Relaxed structures from a DFT study of an O vacancy near the interface of amorphous Al2O3 on SnO(001)

They can include metastable forms and reference structures, such as a clean host or a free molecule. Learned potentials proposed many of the starting structures, and made any amorphous part.

A reaction's end (Al50H2O122Sn48), relaxed in r2SCAN+rVV10:
222
Lattice="10.7281 0 0 0 10.7281 0 0 0 28.4067" pbc="T T T"
Sn 9.944 4.734 1.645
Sn 1.74 2.02 1.714
Sn 7.072 1.969 1.673
Sn 4.52 4.621 1.674
Sn 7.152 7.383 1.65
Sn 9.705 10.114 1.66
Sn 1.832 7.431 1.853
Sn 4.297 9.988 1.879
O 8.532 3.375 2.7
O 0.296 0.737 2.843
O 3.23 6.014 2.829
O 5.913 5.957 2.808
O 8.597 6.062 2.789
O 0.357 8.797 2.812
O 5.651 0.592 2.86
O 8.321 0.711 2.936
O 3.167 3.329 2.896
O 5.846 3.273 2.933
O 0.476 3.419 2.934
O 0.563 6.11 2.913
O 5.724 8.632 2.855
O 8.412 8.746 2.878
O 2.958 0.656 2.973
O 3.036 8.674 3.163
Sn 7.243 4.666 3.94
Sn 9.755 2.068 3.984
Sn 1.852 4.688 4.035
Sn 9.811 7.413 3.983
Sn 7.061 10.037 4.024
Sn 4.427 1.989 4.056
Sn 4.527 7.268 4.058
Sn 1.603 10.104 4.087
Sn 1.748 1.942 6.516
Sn 7.11 1.926 6.51
Sn 4.55 4.586 6.512
Sn 9.911 4.635 6.5
Sn 1.821 7.307 6.511
Sn 7.187 7.295 6.508
Sn 4.383 9.953 6.518
Sn 9.742 9.996 6.513
O 0.341 0.612 7.646
O 5.702 0.56 7.638
O 3.168 3.256 7.633
O 8.534 3.282 7.592
O 3.229 5.939 7.629
O 8.593 5.967 7.647
O 5.767 8.609 7.626
O 0.397 8.657 7.609
O 3.018 0.573 7.677
O 8.379 0.603 7.706
O 5.851 3.243 7.741
O 0.479 3.294 7.72
O 5.916 5.926 7.673
O 0.554 5.976 7.689
O 3.089 8.617 7.749
O 8.452 8.644 7.723
Sn 4.433 1.901 8.81
Sn 9.792 1.944 8.798
Sn 1.868 4.614 8.8
Sn 7.238 4.601 8.8
Sn 4.508 7.264 8.803
Sn 9.87 7.304 8.804
Sn 1.701 9.974 8.806
Sn 7.065 9.966 8.812
Sn 1.75 1.826 11.248
Sn 4.638 4.516 11.277
Sn 9.934 4.474 11.258
Sn 1.918 7.224 11.255
Sn 7.173 7.237 11.294
Sn 4.397 9.901 11.333
Sn 9.722 9.95 11.296
Sn 7.098 1.853 11.362
O 3.216 3.155 12.279
O 0.409 8.555 12.348
O 0.312 0.519 12.408
O 8.56 3.191 12.409
O 0.626 5.877 12.413
O 3.308 5.866 12.364
O 8.661 5.877 12.373
O 5.796 8.565 12.429
O 2.983 0.498 12.462
O 5.675 0.512 12.503
O 8.348 0.491 12.519
O 0.52 3.182 12.489
O 5.986 5.878 12.479
O 5.871 3.201 12.608
O 3.103 8.543 12.553
O 8.485 8.53 12.574
Sn 9.927 7.189 13.374
Sn 1.964 4.482 13.512
Sn 4.376 1.862 13.641
Sn 9.831 1.876 13.646
Sn 4.529 7.187 13.638
Sn 1.692 9.91 13.61
Sn 7.275 4.541 13.651
Sn 7.054 9.894 13.662
O 10.554 4.606 15.618
H 7.103 1.681 15.725
H 6.441 2.02 15.825
Al 10.477 6.566 15.912
O 1.591 6.307 16.091
Al 1.433 4.57 16.552
O 0.152 8.233 16.661
O 8.992 6.075 16.913
O 2.612 3.454 17.01
Al 1.989 7.798 16.982
Al 9.579 4.397 17.087
O 8.88 0.051 17.296
O 0.552 1.607 17.292
Al 3.773 9.672 17.537
O 8.661 2.997 17.577
Al 9.883 9.303 17.631
O 5.822 4.037 17.663
Al 2.182 1.975 17.788
O 3.33 0.619 17.853
Al 9.69 1.525 17.876
O 8.324 8.539 17.951
O 5.631 9.384 17.951
O 0.324 4.711 18.053
Al 7.318 10.205 18.163
Al 6.982 2.981 18.37
Al 8.368 6.847 18.376
O 4.363 6.676 18.484
O 6.714 1.238 18.692
O 1.726 7.103 18.672
O 6.761 6.637 18.902
Al 5.744 5.139 19.018
Al 5.528 7.902 18.973
O 3.089 9.276 19.149
O 10.707 9.432 19.213
Al 0.501 5.913 19.375
O 9.574 1.241 19.596
O 9.458 6.177 19.589
O 2.225 1.935 19.652
Al 3.229 6.157 19.699
Al 3.029 0.259 19.801
O 7.09 4.078 19.803
Al 1.57 8.567 19.944
O 7.665 10.104 19.954
O 1.893 5.003 20.197
O 4.574 5.148 20.436
Al 9.524 10.075 20.446
Al 6.432 0.779 20.459
O 4.569 0.581 20.642
O 5.674 8.381 20.707
Al 2.098 3.291 20.794
O 0.531 7.273 20.796
Al 9.974 2.026 21.07
O 2.983 7.338 21.055
O 1.878 9.997 21.09
O 8.929 8.466 21.305
O 6.245 2.293 21.423
Al 9.411 6.679 21.367
Al 7.215 8.996 21.532
O 0.575 3.042 21.588
Al 7.243 3.884 21.574
O 10.044 0.401 21.828
O 8.845 3.148 21.834
O 3.559 3.16 21.799
O 7.858 5.801 21.901
Al 4.449 7.911 21.918
Al 4.622 1.786 21.964
Al 1.479 6.422 22.09
O 6.861 10.676 22.101
Al 4.333 4.835 22.229
O 10.574 5.577 22.36
O 4.978 6.484 22.746
Al 2.086 9.479 22.748
Al 10.104 3.897 22.936
O 2.62 5.276 22.91
O 6.011 4.314 23.015
O 3.848 9.209 22.966
O 6.899 8.231 23.101
Al 6.722 6.335 23.151
O 1.482 7.844 23.241
Al 10.496 0.572 23.536
Al 7.385 0.599 23.617
O 4.385 1.069 23.556
O 10.494 2.29 23.933
O 1.353 10.61 23.851
O 7.288 2.256 24.131
O 8.949 10.672 24.133
O 9.11 4.39 24.354
Al 4.662 9.966 24.358
Al 2.648 4.812 24.64
Al 5.859 3.341 24.678
O 3.992 3.662 24.652
O 6.411 10.386 24.825
O 7.142 6.615 24.857
Al 1.44 7.438 24.948
Al 6.929 8.428 24.907
Al 3.728 1.819 25.096
O 1.066 4.287 25.214
O 5.13 8.393 25.261
Al 8.38 2.972 25.436
O 2.881 6.426 25.419
O 10.664 6.71 25.477
Al 0.481 2.528 25.586
O 3.595 10.598 25.636
O 2.091 1.824 25.706
Al 10.082 5.014 25.712
O 1.415 8.903 25.826
Al 1.676 10.72 25.82
O 5.288 2.02 25.891
O 6.973 4.01 25.91
Al 9.092 10.587 25.922
O 10.687 0.582 25.995
O 8.467 8.848 26.036
Al 4.314 7.193 26.303
Al 6.315 0.727 26.428
O 8.017 1.172 26.43
Al 7.058 5.694 26.359
O 9.845 3.308 26.463
Al 9.586 7.538 26.686
O 8.763 5.96 26.875
O 5.538 6.208 27.004
O 3.418 8.227 27.439
Al 3.88 9.98 27.393
Al 1.595 8.675 27.615
O 5.524 10.485 27.591
O 2.128 10.395 27.702
O 10.671 8.136 27.907

A reaction's end (Al50H2O122Sn48), relaxed in r2SCAN+rVV10:
222
Lattice="10.7281 0 0 0 10.7281 0 0 0 28.4067" pbc="T T T"
Sn 1.778 2.034 1.738
Sn 7.112 1.984 1.69
Sn 4.551 4.64 1.694
Sn 9.973 4.741 1.666
Sn 7.173 7.392 1.669
Sn 9.732 10.124 1.683
Sn 1.845 7.444 1.864
Sn 4.317 10.008 1.883
O 8.571 3.382 2.727
O 3.251 6.034 2.841
O 5.936 5.975 2.837
O 8.62 6.069 2.802
O 0.374 8.804 2.837
O 5.683 0.608 2.863
O 0.332 0.744 2.859
O 3.206 3.347 2.915
O 5.886 3.29 2.945
O 0.584 6.116 2.932
O 5.739 8.652 2.861
O 8.429 8.752 2.894
O 2.994 0.674 2.999
O 8.356 0.719 2.955
O 0.514 3.426 2.951
O 3.053 8.691 3.165
Sn 9.793 2.075 4.007
Sn 7.273 4.679 3.963
Sn 9.831 7.42 4.004
Sn 7.082 10.049 4.037
Sn 4.468 2.004 4.073
Sn 1.884 4.704 4.055
Sn 4.545 7.291 4.072
Sn 1.634 10.114 4.108
Sn 7.163 1.947 6.545
Sn 4.585 4.618 6.548
Sn 9.947 4.638 6.535
Sn 1.849 7.318 6.545
Sn 7.212 7.316 6.542
Sn 9.786 10 6.547
Sn 1.804 1.953 6.552
Sn 4.428 9.986 6.553
O 8.583 3.291 7.642
O 0.398 0.611 7.673
O 3.075 0.6 7.73
O 5.758 0.594 7.675
O 8.437 0.613 7.737
O 0.528 3.294 7.746
O 3.216 3.281 7.664
O 0.579 5.976 7.722
O 3.255 5.964 7.671
O 5.939 5.961 7.718
O 8.618 5.976 7.668
O 5.801 8.645 7.661
O 0.429 8.657 7.651
O 5.9 3.279 7.759
O 3.122 8.643 7.762
O 8.485 8.652 7.754
Sn 4.488 1.936 8.849
Sn 9.849 1.946 8.833
Sn 1.904 4.627 8.836
Sn 7.274 4.625 8.835
Sn 4.535 7.299 8.84
Sn 9.896 7.309 8.837
Sn 1.748 9.985 8.844
Sn 7.112 9.988 8.848
Sn 1.852 1.823 11.323
Sn 9.977 4.467 11.277
Sn 4.663 4.575 11.328
Sn 1.956 7.245 11.316
Sn 7.176 7.286 11.338
Sn 9.806 9.957 11.329
Sn 7.17 1.881 11.391
Sn 4.464 9.967 11.436
O 3.279 3.2 12.341
O 0.632 5.859 12.44
O 8.662 5.881 12.364
O 0.457 8.54 12.409
O 0.415 0.496 12.46
O 8.448 0.506 12.527
O 0.577 3.164 12.5
O 8.625 3.199 12.455
O 3.314 5.901 12.457
O 5.84 8.635 12.526
O 3.083 0.549 12.616
O 5.777 0.583 12.592
O 5.945 3.276 12.585
O 5.991 5.95 12.551
O 8.527 8.542 12.582
O 3.147 8.585 12.599
Sn 9.935 7.184 13.371
Sn 1.99 4.483 13.551
Sn 4.491 1.938 13.747
Sn 9.897 1.872 13.677
Sn 7.318 4.573 13.668
Sn 4.561 7.242 13.72
Sn 1.763 9.925 13.697
Sn 7.142 9.949 13.729
O 10.459 4.56 15.617
H 4.341 10.142 15.78
Al 10.382 6.521 15.886
O 1.481 6.246 16.081
H 2.992 8.576 16.407
Al 1.334 4.521 16.548
O 0.106 8.201 16.678
O 8.918 6.061 16.911
Al 1.843 7.674 17.022
O 2.592 3.545 17.098
Al 9.49 4.378 17.087
O 8.885 0.043 17.297
O 0.55 1.667 17.285
Al 3.985 9.958 17.361
O 8.601 2.956 17.547
O 5.793 4.029 17.639
Al 9.853 9.29 17.639
Al 2.163 2.055 17.839
O 3.386 0.786 17.917
Al 9.685 1.527 17.864
O 8.298 8.532 17.955
O 5.657 9.405 18.006
O 0.231 4.682 18.062
Al 7.325 10.202 18.167
Al 6.937 2.959 18.349
O 4.308 6.69 18.448
Al 8.32 6.842 18.378
O 6.687 1.219 18.672
O 1.684 7.041 18.669
O 2.948 9.32 18.836
O 6.71 6.632 18.889
Al 5.716 5.124 18.994
Al 5.477 7.902 18.956
O 10.684 9.419 19.208
Al 0.444 5.874 19.388
O 9.57 1.244 19.583
O 9.41 6.177 19.59
Al 2.997 0.252 19.72
O 2.138 1.928 19.691
Al 3.198 6.129 19.667
O 7.06 4.066 19.779
Al 1.571 8.556 19.88
O 7.667 10.113 19.957
O 1.854 4.993 20.204
Al 6.396 0.763 20.438
O 4.54 5.132 20.403
Al 9.51 10.065 20.444
O 4.531 0.551 20.606
O 5.646 8.385 20.687
Al 2.058 3.287 20.818
O 0.51 7.272 20.769
O 2.974 7.363 20.98
O 1.941 9.958 21.012
Al 9.96 2.018 21.064
O 8.904 8.463 21.306
O 6.202 2.28 21.393
Al 9.374 6.68 21.363
Al 7.188 8.993 21.519
O 0.538 3.052 21.615
Al 7.211 3.867 21.551
O 10.053 0.388 21.814
O 3.535 3.149 21.79
O 8.812 3.134 21.814
Al 4.581 1.757 21.931
O 7.827 5.794 21.882
Al 4.427 7.904 21.892
Al 1.443 6.417 22.061
O 6.812 10.667 22.087
Al 4.31 4.821 22.203
O 10.539 5.579 22.341
O 4.947 6.472 22.712
Al 2.077 9.475 22.698
Al 10.068 3.895 22.919
O 2.595 5.277 22.877
O 3.83 9.195 22.947
O 5.985 4.306 22.99
Al 6.69 6.324 23.131
O 6.864 8.22 23.082
O 1.467 7.842 23.204
Al 10.471 0.557 23.536
O 4.352 1.054 23.531
Al 7.35 0.591 23.597
O 1.343 10.602 23.803
O 10.439 2.278 23.924
O 7.26 2.249 24.106
O 8.912 10.651 24.101
O 9.078 4.39 24.334
Al 4.636 9.956 24.34
O 3.965 3.658 24.625
Al 2.623 4.811 24.61
Al 5.834 3.334 24.655
O 7.111 6.603 24.836
O 6.383 10.378 24.809
Al 1.417 7.436 24.915
Al 6.9 8.416 24.888
Al 3.702 1.813 25.068
O 1.038 4.282 25.174
O 5.103 8.384 25.244
Al 8.36 2.963 25.41
O 2.857 6.422 25.393
O 10.641 6.707 25.446
Al 0.455 2.528 25.557
O 3.571 10.594 25.616
O 2.062 1.816 25.674
Al 10.055 5.012 25.69
O 1.398 8.897 25.799
Al 1.658 10.71 25.791
O 10.661 0.557 25.938
O 5.261 2.015 25.863
O 6.95 4 25.888
Al 9.06 10.572 25.891
O 8.44 8.836 26.015
Al 7.033 5.684 26.339
Al 4.288 7.186 26.288
Al 6.288 0.723 26.407
O 7.994 1.163 26.402
O 9.824 3.303 26.44
Al 9.565 7.53 26.665
O 8.742 5.953 26.849
O 5.513 6.2 26.983
O 3.395 8.224 27.423
Al 3.855 9.979 27.378
Al 1.572 8.671 27.592
O 5.498 10.487 27.573
O 2.103 10.392 27.677
O 10.655 8.124 27.881

A reaction's end (Al50H2O122Sn48), relaxed in r2SCAN+rVV10:
222
Lattice="10.7281 0 0 0 10.7281 0 0 0 28.4067" pbc="T T T"
Sn 10.016 4.775 1.637
Sn 7.189 7.428 1.64
Sn 7.153 2.014 1.659
Sn 1.824 2.059 1.716
Sn 4.582 4.673 1.668
Sn 9.763 10.149 1.657
Sn 1.863 7.475 1.866
Sn 4.339 10.038 1.871
O 8.62 3.414 2.697
O 5.719 0.641 2.831
O 0.372 0.772 2.826
O 5.958 6.008 2.818
O 3.273 6.067 2.819
O 8.643 6.101 2.758
O 5.757 8.684 2.849
O 0.387 8.834 2.836
O 8.394 0.751 2.932
O 5.934 3.322 2.914
O 3.253 3.38 2.9
O 0.564 3.452 2.924
O 0.605 6.143 2.929
O 8.444 8.783 2.867
O 3.032 0.71 2.997
O 3.066 8.721 3.162
Sn 7.311 4.712 3.928
Sn 4.514 2.039 4.05
Sn 9.835 2.105 3.975
Sn 1.919 4.729 4.035
Sn 9.841 7.447 3.982
Sn 7.112 10.085 4.01
Sn 4.571 7.32 4.055
Sn 1.658 10.15 4.094
Sn 1.85 1.996 6.511
Sn 7.211 1.985 6.503
Sn 4.622 4.664 6.507
Sn 9.985 4.672 6.494
Sn 1.874 7.36 6.507
Sn 7.239 7.353 6.501
Sn 4.464 10.032 6.512
Sn 9.821 10.033 6.507
O 0.443 0.647 7.623
O 5.803 0.637 7.632
O 3.262 3.329 7.631
O 8.631 3.323 7.612
O 3.283 6.012 7.629
O 8.645 6.008 7.62
O 0.455 8.694 7.625
O 5.827 8.69 7.623
O 3.122 0.649 7.697
O 8.482 0.645 7.699
O 0.575 3.33 7.709
O 5.947 3.322 7.71
O 0.606 6.012 7.684
O 5.967 6.005 7.687
O 3.148 8.69 7.719
O 8.511 8.683 7.715
Sn 4.536 1.982 8.805
Sn 9.896 1.979 8.791
Sn 1.941 4.67 8.796
Sn 7.311 4.663 8.793
Sn 4.562 7.346 8.798
Sn 9.922 7.34 8.797
Sn 1.784 10.03 8.801
Sn 7.148 10.027 8.805
Sn 10.021 4.509 11.238
Sn 1.893 1.88 11.258
Sn 7.235 1.923 11.309
Sn 4.699 4.645 11.252
Sn 1.972 7.298 11.264
Sn 7.226 7.323 11.285
Sn 4.5 10.022 11.35
Sn 9.853 9.974 11.273
O 3.331 3.269 12.279
O 8.697 5.908 12.331
O 0.465 0.535 12.378
O 8.671 3.226 12.413
O 0.662 5.9 12.399
O 3.349 5.971 12.392
O 0.484 8.575 12.398
O 5.874 8.689 12.443
O 8.501 0.531 12.453
O 3.137 0.616 12.541
O 5.83 0.638 12.489
O 0.627 3.204 12.462
O 5.992 3.329 12.488
O 6.023 5.999 12.498
O 3.178 8.652 12.523
O 8.56 8.564 12.551
Sn 9.969 7.204 13.37
Sn 2.031 4.543 13.513
Sn 9.95 1.904 13.623
Sn 4.553 2.019 13.626
Sn 7.355 4.608 13.612
Sn 4.594 7.296 13.636
Sn 1.792 9.982 13.626
Sn 7.195 9.993 13.64
H 4.387 9.863 15.404
H 4.605 10.59 15.429
O 10.507 4.558 15.614
Al 10.427 6.518 15.915
O 1.534 6.254 16.111
Al 1.374 4.518 16.564
O 0.092 8.184 16.664
O 8.938 6.025 16.91
O 2.545 3.387 16.999
Al 1.932 7.751 16.992
Al 9.519 4.344 17.076
O 0.48 1.559 17.3
O 8.817 10.727 17.298
O 8.584 2.945 17.546
Al 9.825 9.255 17.634
Al 3.705 9.608 17.552
O 5.748 3.994 17.668
Al 2.11 1.919 17.795
O 3.249 0.554 17.862
Al 9.614 1.478 17.871
O 8.267 8.488 17.952
O 5.571 9.329 17.956
O 0.257 4.654 18.059
Al 7.258 10.15 18.162
Al 6.913 2.936 18.361
Al 8.312 6.796 18.375
O 4.307 6.624 18.495
O 6.65 1.19 18.679
O 1.666 7.055 18.684
O 6.705 6.59 18.905
Al 5.683 5.096 19.022
Al 5.469 7.854 18.983
O 3.049 9.219 19.178
O 10.65 9.391 19.216
Al 0.445 5.862 19.379
O 9.5 1.208 19.594
O 9.403 6.135 19.591
O 2.166 1.887 19.659
Al 3.173 6.11 19.711
Al 2.972 0.21 19.808
O 7.039 4.033 19.796
Al 1.514 8.52 19.953
O 7.605 10.06 19.951
O 1.838 4.953 20.197
O 4.521 5.103 20.448
Al 9.466 10.034 20.446
Al 6.376 0.736 20.453
O 4.514 0.539 20.643
O 5.619 8.333 20.716
Al 2.042 3.244 20.8
O 0.474 7.229 20.805
Al 9.914 1.99 21.065
O 2.926 7.287 21.068
O 1.817 9.953 21.097
O 8.874 8.427 21.305
O 6.192 2.252 21.417
Al 9.358 6.639 21.369
Al 7.16 8.954 21.534
O 0.516 3 21.59
Al 7.189 3.844 21.569
O 9.99 0.365 21.823
O 3.503 3.116 21.805
O 8.789 3.109 21.839
O 7.803 5.761 21.899
Al 4.393 7.864 21.926
Al 4.571 1.744 21.963
Al 1.422 6.381 22.102
O 6.811 10.637 22.099
Al 4.279 4.791 22.239
O 10.519 5.535 22.365
O 4.924 6.441 22.759
Al 2.033 9.436 22.754
Al 10.05 3.856 22.939
O 2.564 5.233 22.919
O 5.96 4.27 23.015
O 3.796 9.168 22.97
O 6.849 8.191 23.103
Al 6.672 6.295 23.154
O 1.429 7.804 23.252
Al 10.449 0.536 23.53
Al 7.341 0.56 23.613
O 4.338 1.028 23.556
O 10.446 2.251 23.938
O 1.302 10.57 23.855
O 7.241 2.216 24.133
O 8.905 10.634 24.133
O 9.063 4.35 24.362
Al 4.617 9.928 24.356
Al 2.6 4.774 24.649
Al 5.813 3.302 24.678
O 3.945 3.625 24.653
O 6.367 10.348 24.822
O 7.099 6.575 24.858
Al 6.885 8.389 24.909
Al 1.393 7.4 24.96
Al 3.681 1.781 25.094
O 1.02 4.248 25.227
O 5.086 8.356 25.261
Al 8.334 2.932 25.441
O 2.837 6.388 25.428
O 10.619 6.67 25.487
Al 0.433 2.488 25.592
O 3.55 10.561 25.635
O 2.045 1.785 25.706
Al 10.036 4.974 25.721
O 1.373 8.866 25.837
Al 1.63 10.682 25.825
O 5.242 1.982 25.89
O 6.925 3.972 25.912
Al 9.049 10.549 25.922
O 10.642 0.545 26.005
O 8.425 8.811 26.04
Al 4.272 7.159 26.307
Al 6.272 0.689 26.419
O 7.974 1.135 26.428
Al 7.014 5.656 26.36
O 9.797 3.268 26.47
Al 9.543 7.5 26.697
O 8.716 5.922 26.884
O 5.498 6.176 27.008
O 3.383 8.196 27.444
Al 3.84 9.949 27.39
Al 1.555 8.642 27.628
O 5.488 10.448 27.585
O 2.09 10.363 27.707
O 10.632 8.095 27.916

A reaction's end (Al50H2O122Sn48), relaxed in r2SCAN+rVV10:
222
Lattice="10.7281 0 0 0 10.7281 0 0 0 28.4067" pbc="T T T"
Sn 1.79 2.041 1.734
Sn 7.122 1.992 1.684
Sn 4.556 4.651 1.69
Sn 9.98 4.748 1.659
Sn 7.167 7.401 1.662
Sn 9.732 10.13 1.677
Sn 1.841 7.454 1.861
Sn 4.317 10.02 1.88
O 8.585 3.389 2.724
O 0.34 0.751 2.845
O 3.248 6.046 2.832
O 5.933 5.986 2.838
O 8.617 6.076 2.787
O 0.366 8.811 2.837
O 5.691 0.62 2.852
O 5.899 3.3 2.936
O 0.528 3.432 2.943
O 3.219 3.358 2.914
O 0.581 6.124 2.93
O 5.732 8.663 2.859
O 8.421 8.759 2.887
O 3.002 0.686 3.003
O 8.365 0.726 2.952
O 3.046 8.703 3.16
Sn 9.804 2.081 4
Sn 1.889 4.713 4.049
Sn 7.279 4.689 3.956
Sn 9.825 7.426 3.998
Sn 7.083 10.059 4.031
Sn 4.479 2.016 4.069
Sn 4.541 7.302 4.068
Sn 1.633 10.123 4.104
Sn 1.815 1.962 6.545
Sn 7.175 1.956 6.538
Sn 4.589 4.631 6.541
Sn 9.952 4.646 6.528
Sn 1.843 7.327 6.538
Sn 7.207 7.325 6.535
Sn 4.429 9.998 6.546
Sn 9.787 10.007 6.54
O 8.596 3.298 7.641
O 0.422 8.665 7.648
O 0.407 0.618 7.659
O 3.084 0.612 7.73
O 5.767 0.606 7.663
O 8.445 0.621 7.735
O 0.541 3.301 7.737
O 3.228 3.293 7.661
O 5.913 3.291 7.747
O 0.575 5.984 7.719
O 3.251 5.976 7.661
O 5.936 5.974 7.717
O 8.614 5.984 7.655
O 5.794 8.657 7.655
O 8.478 8.66 7.746
O 3.115 8.654 7.751
Sn 4.501 1.948 8.842
Sn 9.861 1.953 8.826
Sn 1.909 4.636 8.83
Sn 7.278 4.635 8.828
Sn 4.529 7.311 8.833
Sn 9.89 7.315 8.83
Sn 1.748 9.995 8.836
Sn 7.112 9.998 8.841
Sn 1.865 1.829 11.317
Sn 9.984 4.473 11.271
Sn 4.669 4.587 11.32
Sn 1.952 7.254 11.312
Sn 7.173 7.295 11.332
Sn 9.811 9.961 11.324
Sn 7.185 1.889 11.382
Sn 4.466 9.978 11.431
O 3.293 3.21 12.337
O 0.429 0.5 12.447
O 0.628 5.864 12.437
O 3.312 5.912 12.45
O 8.659 5.886 12.356
O 0.452 8.545 12.411
O 8.46 0.511 12.524
O 0.591 3.169 12.489
O 8.639 3.204 12.454
O 5.989 5.961 12.549
O 5.836 8.647 12.521
O 3.096 0.561 12.621
O 5.789 0.594 12.578
O 5.959 3.288 12.567
O 8.522 8.546 12.579
O 3.142 8.596 12.592
Sn 9.93 7.187 13.369
Sn 1.996 4.49 13.544
Sn 4.507 1.949 13.739
Sn 9.91 1.876 13.67
Sn 7.323 4.58 13.661
Sn 4.558 7.252 13.715
Sn 1.768 9.935 13.695
Sn 7.145 9.958 13.722
O 10.463 4.556 15.614
H 4.349 10.139 15.777
Al 10.387 6.518 15.881
O 1.486 6.243 16.075
H 2.999 8.572 16.401
Al 1.34 4.518 16.543
O 0.113 8.198 16.674
O 8.925 6.058 16.909
Al 1.848 7.671 17.016
O 2.599 3.54 17.088
Al 9.497 4.376 17.085
O 8.893 0.04 17.293
O 0.559 1.661 17.281
Al 3.994 9.955 17.358
O 8.61 2.953 17.544
O 5.803 4.028 17.636
Al 9.861 9.287 17.635
Al 2.171 2.051 17.834
O 3.396 0.784 17.914
Al 9.694 1.524 17.86
O 8.307 8.53 17.953
O 5.667 9.402 18.003
O 0.24 4.679 18.059
Al 7.334 10.2 18.165
Al 6.945 2.957 18.346
O 4.32 6.685 18.446
Al 8.33 6.84 18.377
O 6.696 1.217 18.67
O 1.695 7.039 18.664
O 2.958 9.318 18.833
O 6.72 6.631 18.889
Al 5.725 5.123 18.99
Al 5.487 7.899 18.953
O 10.693 9.416 19.203
Al 0.454 5.872 19.385
O 9.579 1.241 19.58
O 9.419 6.174 19.588
Al 3.007 0.25 19.716
O 2.148 1.926 19.687
Al 3.208 6.126 19.665
O 7.069 4.063 19.777
Al 1.581 8.554 19.876
O 7.676 10.111 19.955
O 1.863 4.991 20.201
Al 6.405 0.76 20.436
O 4.549 5.128 20.401
Al 9.519 10.062 20.441
O 4.54 0.548 20.603
O 5.655 8.383 20.685
Al 2.067 3.284 20.814
O 0.52 7.269 20.765
O 2.984 7.361 20.977
O 1.95 9.955 21.008
Al 9.968 2.015 21.06
O 8.914 8.46 21.303
O 6.211 2.277 21.391
Al 9.383 6.677 21.36
Al 7.22 3.865 21.548
Al 7.197 8.991 21.516
O 0.545 3.051 21.607
O 10.062 0.386 21.81
O 3.543 3.146 21.788
O 8.82 3.13 21.812
Al 4.59 1.755 21.929
O 7.836 5.79 21.88
Al 4.436 7.902 21.89
Al 1.453 6.413 22.058
O 6.822 10.665 22.084
Al 4.319 4.818 22.201
O 10.548 5.577 22.338
O 4.957 6.469 22.709
Al 2.086 9.472 22.694
Al 10.076 3.892 22.915
O 2.604 5.275 22.874
O 3.839 9.193 22.944
O 5.994 4.303 22.988
Al 6.699 6.321 23.128
O 6.874 8.217 23.078
O 1.476 7.839 23.201
Al 10.481 0.555 23.532
O 4.361 1.051 23.528
Al 7.36 0.589 23.594
O 1.352 10.599 23.8
O 10.453 2.276 23.918
O 7.269 2.247 24.104
O 8.922 10.651 24.097
O 9.088 4.386 24.332
Al 4.645 9.954 24.337
O 3.974 3.655 24.623
Al 2.633 4.809 24.608
Al 5.843 3.332 24.653
O 7.12 6.601 24.833
O 6.392 10.376 24.806
Al 1.426 7.434 24.912
Al 6.909 8.413 24.885
Al 3.711 1.81 25.066
O 1.048 4.28 25.174
O 5.112 8.382 25.241
Al 8.368 2.96 25.409
O 2.866 6.42 25.39
O 10.65 6.705 25.442
Al 0.465 2.525 25.554
O 3.58 10.591 25.614
O 2.071 1.814 25.671
Al 10.065 5.009 25.687
O 1.407 8.895 25.796
Al 1.667 10.707 25.788
O 10.671 0.556 25.935
O 5.271 2.012 25.861
O 6.959 3.998 25.886
Al 9.069 10.57 25.887
O 8.449 8.834 26.01
Al 7.042 5.682 26.337
Al 4.297 7.184 26.285
Al 6.297 0.72 26.405
O 8.003 1.16 26.401
O 9.833 3.3 26.437
Al 9.574 7.528 26.66
O 8.751 5.951 26.847
O 5.523 6.198 26.981
O 3.403 8.222 27.422
Al 3.863 9.977 27.376
Al 1.58 8.669 27.59
O 5.507 10.484 27.571
O 2.111 10.39 27.674
O 10.662 8.124 27.877
